DFT results

a single Sb adatom on 1L-MoTe2 was studied in GGA-PBEsol (remark: the same calculation in r2SCAN+rVV10 missed its lab check on barriers; the search for paths was incomplete), where its activation energy for adatom hopping along the easiest direction equals 0.179 eV.